[r2SCAN meta-GGA] NaHoO2 (C2/m), P2/m ordering, 50% unlike pairs: volume = 13.7 Å³/atom
[vdW-DF] C11H20N2Se3 (P1): calculated smallest direct gap = 1.778 eV
[PET-OMat-S (machine-learned potential)] Zr2TiWSi4 (Pm), +1.5% equibiaxial strain in (001): energy relative to the unstrained cell = 6.798 meV/atom, mean in-plane stress, positive in tension = 4.271 GPa
[r2SCAN meta-GGA] LiGeNO (Pmmn) (remark: doubtful): hole mass (harmonic mean over directions) = 0.762 m_e
[r2SCAN meta-GGA] LaYMgAl (P4mm): volume = 27.5 Å³/atom
[DFT (PBEsol)] Ni2Pd4Co3In3 (P3m1): net magnetic moment = 0.41 μB/atom
[DFT (PBEsol)] Y5Cu4Ga (P4/mmm), ε_[001] = -2.4%, uniaxial: density of states within about 0.2 eV of the Fermi level = 0.600 states/eV per atom, uniaxial stress, positive in tension = -2.474 GPa
[r2SCAN meta-GGA] MnFe6Pt (Pmm2): density = 9.614 g/cm³, mean distance to the nearest neighbour = 2.485 Å, lattice constant a = 2.926 Å, lattice constant b = 4.200 Å, lattice constant c = 8.225 Å, mean distance from the Pt site to its 8 nearest neighbours = 2.579 Å